First-principles data

crystal	case	theory	Re–O distance to the 6 nearest O neighbors [Å]	stretching force constant between rhenium and each of its 6 nearest oxygen atoms [eV/Å²]
MgO	Re incorporated on the Mg sublattice (Re_Mg), q = -1	GGA-PBEsol	2.24	8.3